* rhombohedral CaIn$_{2}$As$_{2}$ in R-3m: PBE net magnetization 0.00 μB/atom
* orthorhombic LiBaMnO$_{3}$ in Cmcm: r2SCAN+U net magnetization 0.00 μB/atom
* tetragonal Rh$_{2}$VSb in I4/mmm: PBE net magnetization 0.00 μB/atom
* tetragonal ZnMnSe$_{2}$ in I-42d: r2SCAN+rVV10 net magnetization 0.00 μB/atom
* hexagonal Mn$_{2}$BiSb in P6$_{3}$/mmc: r2SCAN net magnetization 2.01 μB/atom
* monoclinic Na$_{2}$Ba$_{2}$Pt$_{12}$Ga$_{3}$ in C2/m: r2SCAN net magnetization 0.00 μB/atom
* orthorhombic CaMg$_{2}$Pt in Cmcm: PBE net magnetization 0.00 μB/atom
* Cu2ZnTiS4 in I-42m: r2SCAN net magnetization 0.00 μB/atom